Calculated properties

Compound & Symmetry & System & Theory & Result \\
\hline
Zr$_{4}$GaSnC$_{2}$ & P-6m2, No. 187 & - & DFT (PBEsol) & density of states within about 0.2 eV of the Fermi level 0.296 states/eV per atom; shear modulus (Hill average) 95.21 GPa; Young's modulus (Hill average) 232.8 GPa; elastic constant C11 270.5 GPa; elastic constant C12 76.56 GPa; elastic constant C13 79.81 GPa \\
SrMg2TeO6 & R-3 & at 5 GPa & DFT (PBEsol) & static permittivity 11.3 \\